Ir2AuTe4 (Fd-3m) | optB88-vdW | density of states within about 0.4 eV of the Fermi energy: 0.398 states/eV per atom
Cu2HgGeSe2Te2 (C2) | SOGGA | density of states within about 0.4 eV of the Fermi energy: 0.154 states/eV per atom
Ba2IrBiO6 (P-1) | GAM | density of states within about 0.4 eV of the Fermi energy: 0.367 states/eV per atom | spin polarisation near the Fermi level: -79.35 % | maximum spin magnetic moment on a single atom: 1.104 Bohr magnetons
WNbSi3C5 (No. 156) | DFT-LDA | density of states within about 0.4 eV of the Fermi energy: 0.308 states/eV per atom